DFT (r2SCAN) gives Y2Pt3Ga9 (space group C2/c, monoclinic) a mean net atomic charge of Y from Bader analysis of 1.61 e, a mean net atomic charge of Pt from Bader analysis of -1.46 e and a mean net atomic charge of Ga from Bader analysis of 0.13 e. DFT (r2SCAN) predicts that HfMn2 (space group P63/mmc) has a mean net atomic charge of Hf from Bader analysis of 1.14 e and a mean net atomic charge of Mn from Bader analysis of -0.57 e. r²SCAN+U predicts that SrCaNiWO6 (space group Pc, monoclinic) has a mean net atomic charge of Sr from Bader analysis of 1.63 e, a mean net atomic charge of Ca from Bader analysis of 1.63 e, a mean net atomic charge of Ni from Bader analysis of 1.37 e, a mean net atomic charge of W from Bader analysis of 3.16 e and a mean net atomic charge of O from Bader analysis of -1.30 e. r²SCAN+rVV10 gives Cs2NiP2S6 (space group P21/c, monoclinic) a mean net atomic charge of Cs from Bader analysis of 0.84 e, a mean net atomic charge of Ni from Bader analysis of 0.88 e, a mean net atomic charge of P from Bader analysis of 1.45 e and a mean net atomic charge of S from Bader analysis of -0.91 e. DFT (r2SCAN) predicts that Y4NiAu3 (space group Pmm2, orthorhombic) has a mean net atomic charge of Y from Bader analysis of 1.67 e, a mean net atomic charge of Ni from Bader analysis of -1.43 e and a mean net atomic charge of Au from Bader analysis of -1.76 e. r²SCAN+rVV10 gives TlBiSnS3 (space group P21/m, monoclinic) a mean net atomic charge of Tl from Bader analysis of 0.61 e, a mean net atomic charge of Bi from Bader analysis of 1.34 e, a mean net atomic charge of Sn from Bader analysis of 1.04 e and a mean net atomic charge of S from Bader analysis of -1.00 e. r²SCAN+rVV10 predicts that MgC2S2O6F6 (space group R-3) has a mean net atomic charge of Mg from Bader analysis of 1.80 e, a mean net atomic charge of C from Bader analysis of 1.90 e, a mean net atomic charge of S from Bader analysis of 3.48 e, a mean net atomic charge of O from Bader analysis of -1.43 e and a mean net atomic charge of F from Bader analysis of -0.66 e. DFT (r2SCAN) predicts that ordered RhIn0.2Al0.8 (space group P4/mmm, tetragonal) has a mean net atomic charge of Rh from Bader analysis of -1.79 e, a mean net atomic charge of In from Bader analysis of 0.60 e and a mean net atomic charge of Al from Bader analysis of 2.09 e. r²SCAN+rVV10 predicts that K2NaAgSe2 (space group Ibam, orthorhombic) has a mean net atomic charge of K from Bader analysis of 0.78 e, a mean net atomic charge of Na from Bader analysis of 0.81 e, a mean net atomic charge of Ag from Bader analysis of 0.18 e and a mean net atomic charge of Se from Bader analysis of -1.27 e. DFT (r2SCAN) predicts that Ca3InGa2 (space group P4/mmm, tetragonal) has a mean net atomic charge of Ca from Bader analysis of 1.30 e, a mean net atomic charge of In from Bader analysis of -1.22 e and a mean net atomic charge of Ga from Bader analysis of -1.34 e. DFT (r2SCAN) predicts that CsPd2Hg (space group R-3m, rhombohedral) has a mean net atomic charge of Cs from Bader analysis of 0.74 e, a mean net atomic charge of Pd from Bader analysis of -0.32 e and a mean net atomic charge of Hg from Bader analysis of -0.10 e. r²SCAN+rVV10 gives Ca2Sc2Bi2S (space group I4/mmm, tetragonal) a mean net atomic charge of Ca from Bader analysis of 1.40 e, a mean net atomic charge of Sc from Bader analysis of 1.44 e, a mean net atomic charge of Bi from Bader analysis of -1.94 e and a mean net atomic charge of S from Bader analysis of -1.81 e. DFT (r2SCAN) predicts that BaIr5Si3 (space group Cmcm, orthorhombic) has a mean net atomic charge of Ba from Bader analysis of 1.31 e, a mean net atomic charge of Ir from Bader analysis of -0.93 e and a mean net atomic charge of Si from Bader analysis of 1.12 e. DFT (r2SCAN) gives YAu4Bi (space group F-43m, cubic) a mean net atomic charge of Y from Bader analysis of 1.87 e, a mean net atomic charge of Au from Bader analysis of -0.47 e and a mean net atomic charge of Bi from Bader analysis of 0.01 e. DFT (r2SCAN) predicts that Ba2Eu3Si7 (space group P-62m) has a mean net atomic charge of Ba from Bader analysis of 1.17 e, a mean net atomic charge of Eu from Bader analysis of 1.23 e and a mean net atomic charge of Si from Bader analysis of -0.86 e. DFT (r2SCAN) predicts that La2Zn2Ge (space group C2/m, monoclinic) has a mean net atomic charge of La from Bader analysis of 1.21 e, a mean net atomic charge of Zn from Bader analysis of -0.57 e and a mean net atomic charge of Ge from Bader analysis of -1.29 e. DFT (r2SCAN) gives Ta3Mn2Ru (space group P4/mmm, tetragonal) a mean net atomic charge of Ta from Bader analysis of 0.88 e, a mean net atomic charge of Mn from Bader analysis of -0.68 e and a mean net atomic charge of Ru from Bader analysis of -1.27 e. DFT (r2SCAN) predicts that CaPtZnSi2 (space group I-4m2, tetragonal) has a mean net atomic charge of Ca from Bader analysis of 1.39 e, a mean net atomic charge of Pt from Bader analysis of -1.45 e, a mean net atomic charge of Zn from Bader analysis of 0.23 e and a mean net atomic charge of Si from Bader analysis of -0.09 e. r²SCAN+rVV10 gives SbN2Se2 (space group C2/m, monoclinic) a mean net atomic charge of Sb from Bader analysis of 1.12 e, a mean net atomic charge of N from Bader analysis of -0.01 e and a mean net atomic charge of Se from Bader analysis of -0.55 e. r²SCAN+rVV10 predicts that Ni2Al2Se5 (space group P-3m1) has a mean net atomic charge of Ni from Bader analysis of 0.70 e, a mean net atomic charge of Al from Bader analysis of 2.20 e and a mean net atomic charge of Se from Bader analysis of -1.16 e. DFT (r2SCAN) gives Hf2NbFe5B2 (space group P4/mbm, tetragonal) a mean net atomic charge of Hf from Bader analysis of 1.61 e, a mean net atomic charge of Nb from Bader analysis of 0.90 e, a mean net atomic charge of Fe from Bader analysis of -0.51 e and a mean net atomic charge of B from Bader analysis of -0.79 e. DFT (r2SCAN) gives Y5Mg4Pt2 (space group Pbam) a mean net atomic charge of Y from Bader analysis of 1.29 e, a mean net atomic charge of Mg from Bader analysis of -0.13 e and a mean net atomic charge of Pt from Bader analysis of -2.95 e. DFT (r2SCAN) predicts that TaV5Mo4 (space group P4/mmm, tetragonal) has a mean net atomic charge of Ta from Bader analysis of -0.19 e, a mean net atomic charge of V from Bader analysis of 0.57 e and a mean net atomic charge of Mo from Bader analysis of -0.66 e. DFT (r2SCAN) gives Ho2Mo2C3 (space group C2/m, monoclinic) a mean net atomic charge of Ho from Bader analysis of 1.64 e, a mean net atomic charge of Mo from Bader analysis of 0.91 e and a mean net atomic charge of C from Bader analysis of -1.70 e.